Formula & Space group & System & Functional & Remark & Result \\
\hline
OH-terminated anatase TiO2(001) (4.7 terminal OH nm⁻²) & - & Cl atom (bonded to Ti; accepting an H bond from O; one of 2 alike) of intact adsorbed TiCl4, adsorbate coverage of 0.78 per nm² & PBEsol ΔSCF on r2SCAN+rVV10 geometries & its lab check passed, but had no case like this; the real surface's full reconstruction is left out; a bond of the surface opens & Cl 2p3/2 binding energy (referenced to the vacuum level of the adsorbate-free surface, calibrated to one measured line) 204.23 eV \\
reaction Rh(EtCp)(CO)2* → Rh(cyclo[C(CHCH3)CHCHCHCH])(CO)2* + H* on Rh(111) precovered with 10.2 O per nm² & - & periodic surface cell of 1.57 square nanometres & optB88-vdW//rev-vdW-DF2 & the same calculation in rev-vdW-DF2 missed its lab check on clean surfaces' barriers; the barrier may be far too high, as the path may not begin at the reactant's lowest pose & forward barrier Ea,fwd, referenced to the adsorbed reactant 1.49 eV; apparent activation barrier, referenced to the gas-phase reactant -1.02 eV; ΔETS relative to the clean surface (gas-phase reference for both) 1.78 eV \\
bare AlN(10-10) & - & Si atom (bonded to N and 3 C; one of 2 alike) of intact adsorbed SiMe3(NHSiMe3), coverage 0.59 per nm² & r2SCAN ΔSCF on r2SCAN+rVV10 geometries & its lab check passed, but had no case like this; at best metastable, as a reacted form is lower & Si 2p3/2 binding energy (referenced to the vacuum level of the adsorbate-free surface, calibrated to one measured line) 106.61 eV \\
amorphous In-Ga-Zn-O (In:Ga:Zn = 2:1:3) & - & Zn atom (bonded to 4 O; 3.22 Å from the defect) at interstitial H (charge +1; as a hydroxyl; nearest metals Zn at 2.4 Å, Zn at 2.5 Å, Zn at 2.6 Å, Ga at 2.9 Å and Zn at 3.2 Å) & LAK on r2SCAN geometries & such values missed their lab check; a learned potential made the glass; includes a lasting rearrangement of the glass & QCC C_Q for Zn-67 19.8 MHz \\
gaseous PO & - & name: phosphorus monoxide & binary-encounter-Bethe (BEB) theory on G0W0 levels//ωB97X-D3(BJ) & not checked against measurements & electron-impact total ionization cross section (TICS) at 70 eV 4.81 Å²; electron-impact total ionization cross section (TICS) at 100 eV 4.71 Å²; electron-impact total ionization cross section (TICS) at 200 eV 3.78 Å²; electron-impact total ionization cross section (TICS) at 500 eV 2.24 Å²; electron-impact total ionization cross section (TICS) at 1000 eV 1.36 Å² \\
amorphous In-Ga-Zn oxide (In:Ga:Zn = 1:2:1) & - & O atom (bonded to 1 In and 2 Ga; 2.78 Å from the defect) at interstitial H (charge +1; as a hydroxyl; nearest metals Zn at 2.2 Å, Zn at 2.6 Å, Ga at 2.7 Å, Ga at 2.8 Å and In at 2.9 Å) & r2SCAN & such values missed their lab check; a learned potential made the glass & ¹⁷O QCC (C_Q) 5.28 MHz; EFG asymmetry parameter η 0.35 \\
low-cristobalite SiO2(101) (single-silanol coverage: 4.9 nm⁻²) & - & band of the umbrella of CH3 bonded to Si (3 modes per cell) at the reacting site before the step O-SiMe3* + GaMe3 → O-GaMe2* + SiMe4 (earlier: SiMe3(NMe2) binds at O-H and loses NMe2 as HNMe2), slab model with a cell area of 1.6 nm² & r2SCAN+rVV10 & such values missed their lab check in r2SCAN+rVV10 & intensity-weighted average harmonic wavenumber 1272 cm-1; vibrational wavenumber in the harmonic approximation with hydrogen exchanged for deuterium 1013 cm-1 \\
ordered Hf0.5Zr0.5O2 & #7 & Zr-site La next to Hf-site Sr, polar orthorhombic phase, Hf and Zr in alternate (001) planes, charge 0, spin 1/2, about C1 symmetry, nucleus: Sr with 8 O at 2.31 to 3.11 Å, part of the defect, 5.73 Å from the atom with the most spin & r2SCAN on HSE06 geometries & the defect's images may have set the spin's place; the isotropic part lacks core polarization & isotropic ⁸⁷Sr hyperfine coupling constant 0.07 MHz; axial hyperfine constant b(⁸⁷Sr) (with A∥ = a + 2b) -0.03 MHz \\